Calculated properties

Formula & Symmetry & Theory & Remark & Result \\
\hline
Co5Ru2 & R-3m, #166 & SevenNet-0 (machine-learned potential) & - & lowest q = 0 optical phonon frequency ν_opt (minus sign if imaginary) 42.52 1/cm \\
C4H6N2Se2Ge & Pmmn, #59 & rVV10 & doubtful: it relaxed to a cell whose proportions differ from the given one's by over 8% & lowest q = 0 optical phonon frequency ν_opt (minus sign if imaginary) 28.73 1/cm \\
CdN2Ti & I-42d, #122 & DFT-PBEsol & - & lowest q = 0 optical phonon frequency ν_opt (minus sign if imaginary) 103.0 1/cm; mean clamped-ion dielectric constant 8.093; polarization-averaged long-wavelength refractive index 2.845; double refraction (ne − no) 0.061 \\
O5Sc2Sr2 & P4/mmm, #123 & rigid-ion Morse (force field) & - & lowest q = 0 optical phonon frequency ν_opt (minus sign if imaginary) 67.89 1/cm \\
InMnZr2 & P4/mmm, #123 & PET-OMat-S (machine-learned potential) & - & lowest q = 0 optical phonon frequency ν_opt (minus sign if imaginary) 90.36 1/cm \\
Mg3N4SnSr & Cm, #8 & PET-OMat-S (machine-learned potential) & - & lowest q = 0 optical phonon frequency ν_opt (minus sign if imaginary) 50.31 1/cm \\
Al2BaO6Zr & R32, #155 & DFT-PBEsol & - & lowest q = 0 optical phonon frequency ν_opt (minus sign if imaginary) -232.0 1/cm \\
Zr5Ga2C3 & R-3m & PET-MAD-S 1.6 (machine-learned potential) & - & lowest q = 0 optical phonon frequency ν_opt (minus sign if imaginary) 59.88 1/cm \\
Cr5Fe & Cmmm, #65 & PET-OMat-S (machine-learned potential) & - & lowest q = 0 optical phonon frequency ν_opt (minus sign if imaginary) 166.5 1/cm \\
Pb5SrTe6 & C2/m, #12 & PET-MAD-S 1.6 (machine-learned potential) & - & lowest q = 0 optical phonon frequency ν_opt (minus sign if imaginary) 31.68 1/cm \\
GaIn2Sb3 & C2/m, #12 & PET-OMat-S (machine-learned potential) & - & lowest q = 0 optical phonon frequency ν_opt (minus sign if imaginary) 14.50 1/cm \\
UFe3B2 & P6/mmm & CHGNet 0.3.0 (machine-learned potential) & - & lowest q = 0 optical phonon frequency ν_opt (minus sign if imaginary) 57.79 1/cm \\